Computed values

Compound & Space group & Theory & Remark & θ_D from elastic constants [K] \\
\hline
hexagonal RbScTe2 & P63/mmc, #194 & DFT (PBEsol) & - & 203.6 \\
monoclinic ZnHg2TeSSe & P21, #4 & r2SCAN meta-GGA & - & 176.7 \\
monoclinic W7Ru & C2/m, #12 & DFT (PBEsol) & - & 372.7 \\
cubic YAuAgMg & F-43m, #216 & DFT (PBEsol) & - & 192.4 \\
tetragonal Al2CO (aluminium monoxycarbide) & P-4m2, #115 & DFT (PBEsol) & - & 813.1 \\
tetragonal Li2TlBiO4 & I-42m, #121 & GAM & doubtful: it relaxed to a cell whose proportions differ from the given one's by over 8% & 197.2 \\
tetragonal TiTa2Mo & P4/mmm, #123 & DFT (PBEsol) & - & 225.2 \\
orthorhombic TiWRu2 & Cmcm, #63 & DFT (PBEsol) & - & 372.1 \\